Compound; Case; Theory; Remark; Result
isolated neutral Ca–Rh atom pair; head-on impact, CM-frame energies, lowest electronic state obtained; scalar-relativistic LDA; not checked against measurements; "r_min(E = 1000 eV) 0.580 Å; r_min(E = 3000 eV) 0.3972 Å"
isolated neutral K–Sr atom pair; head-on impact, CM-frame energies, lowest electronic state obtained; scalar-relativistic CCSD(T); not checked against measurements; "r_min(E = 1 eV) 3.004 Å; r_min(E = 3 eV) 2.399 Å; r_min(E = 10 eV) 1.861 Å; r_min(E = 30 eV) 1.475 Å; r_min(E = 100 eV) 1.104 Å; r_min(E = 300 eV) 0.818 Å"
N2H4 on Si(100)-(2×1) bearing an OH–H pair on every dimer in the same-side (non-alternating) arrangement along the row; coverage 0.85 × 10¹⁴ cm⁻², molecular state; r²SCAN+rVV10; -; "minimum H-bond length, surface O-H···N (H···acceptor distance) 1.75 Å; largest N-H bond length change upon adsorption 0.004 Å; largest Δd(N-N) on adsorption 0.000 Å"
gaseous SiO; name: silicon monoxide; binary-encounter-Bethe (BEB) theory on Hartree-Fock orbitals with an ωB97M-V threshold; not checked against measurements; "total EI cross section (12 eV) 0.0501 Å²; total EI cross section (15 eV) 0.612 Å²; total EI cross section (20 eV) 1.69 Å²; total EI cross section (30 eV) 3.11 Å²; total EI cross section (50 eV) 4.21 Å²; total EI cross section (70 eV) 4.45 Å²"